Simulation summary

Q: What does BEEF-vdW give for the point defect Al_Ni in hexagonal Ni3N (substituted fraction x = 1/18) (remark: doubtful: it includes the strain energy of another functional's geometry)?
A: The substitution energy is -0.84 eV.

Q: What does r2SCAN give for W2RhCo [I4/mmm, tetragonal]?
A: The density of states within about 0.4 eV of the Fermi level is 0.541 states/eV per atom.

Task: estimate the r2SCAN result for Mg4WTe3O16 [C2, monoclinic].
Answer: mean electron mass 0.57 electron masses

Task: estimate the optB88-vdW result for a (001) film of Cr2Rh5 (about 10 Å thick ({11-23} on the underlying hexagonal axes)).
Answer: work function 4.41 eV

Q: What does PBEsol give for C substituting for O in NiAl2O4 [I41/amd] (1 in 16)?
A: The substitution energy is 6.77 eV.

Q: What does PBEsol give for the (010) surface of Pd5Se [C2/m] (8.7 Å film)?
A: The work function is 5.05 eV.

Q: What does PBEsol give for the neutral point defect S_i in ordered CdS0.875Se0.125 [R3m, rhombohedral] (supercell size: 48 atoms, reference: pure elements)?
A: The defect formation energy is 1.60 eV.

Q: What does r2SCAN+SOC give for the neutral point defect Ar_i in RhP3 [Im-3, cubic] (simulation box of 32 atoms)?
A: The density of states within about 0.4 eV of the Fermi level is 0.118 states/eV per atom.

Task: estimate the r2SCAN result for Ag3AsSe4 [Pmn21, orthorhombic].
Answer: energy of formation -0.11 eV per atom

Task: estimate the rVV10 result for the neutral point defect Pt_Se (next to 1 Pt and 2 Ti) in TiPtS2Se2 [Pm, monoclinic] (simulation box of 24 atoms).
Answer: computed widest gap near the Fermi level 0.397 eV and computed gap between filled and empty levels 0.397 eV

Task: estimate the SCAN+rVV10 result for Si substituting for P in GaBP2 [P-4m2] (1 in 16) (remark: doubtful: it includes the strain energy of another functional's geometry).
Answer: substitution energy 1.36 eV

Q: What does v2-sregTM give for a freestanding sheet of Hf2TaSe6 [R-3, rhombohedral] (1L) (remark: doubtful)?
A: The density of states within about 0.2 eV of the Fermi level is 0.444 states/eV per atom.

Q: What does r2SCAN give for Ir2Si [Pnma, orthorhombic]?
A: The lattice constant a is 5.283 Å, the lattice constant b is 3.984 Å and the lattice constant c is 7.668 Å.

Task: estimate the BEEF-vdW result for the (10-10) Sc3RuCo2Sn3 surface [P-62m, hexagonal] (12.8 Å thick) (remark: doubtful: it includes the strain energy of another functional's geometry).
Answer: surface energy 1.42 J/m²

Q: What does PBEsol give for the point defect Ag_Mn (next to 12 Ni) in Mn2CoNi5 [P4/mmm, tetragonal] (substituted fraction x = 1/8)?
A: The density of states within about 0.4 eV of the Fermi level is 1.377 states/eV per atom, the spin polarisation near the Fermi level is 14.59 %, the net spin moment of the cell is 31.53 μB and the largest spin moment on one atom is 3.001 μB.

Task: estimate the r2SCAN-L result for RhSe2O8 [C2/m].
Answer: largest spin moment on one atom 0.560 μB

Q: What does r2SCAN give for Ni substituting for Cu in SrCu2O3 [Cmmm] (1 in 12) (remark: doubtful)?
A: The substitution energy is -0.77 eV.

Task: estimate the LDA result for the (11-20) CaBSi surface [P-6m2, hexagonal] (10.6 Å thick).
Answer: work function 3.62 eV

Q: What does HSE06 give for the (10-10) Ag5Cu4 surface [P31m, trigonal] (12.4 Å thick) (remark: doubtful)?
A: The work function is 3.95 eV.

Task: estimate the r2SCAN result for the point defect Sn_Ga (5-fold site) in SrPtCuGa2 [Cmme, orthorhombic] (substituted fraction x = 1/12).
Answer: substitution energy -0.05 eV

Task: estimate the DD-r2SCANH result for HfSnPt2Se8 [P2/m, monoclinic].
Answer: computed widest gap near the Fermi level 0.856 eV and computed gap between filled and empty levels 0.856 eV

Q: What does HSE06 give for Sc5SbSe4 [Immm, orthorhombic]?
A: The density of states within about 0.2 eV of the Fermi level is 0.460 states/eV per atom.

Q: What does HSE06 give for the (110) MnCo4Ga5 surface [P4/mmm, tetragonal] (7.9 Å thick)?
A: The computed band gap is 0.00 eV.

Task: estimate the HISS result for HfZrAs2S2 [Imm2].
Answer: density of states within about 0.2 eV of the Fermi level 0.125 states/eV per atom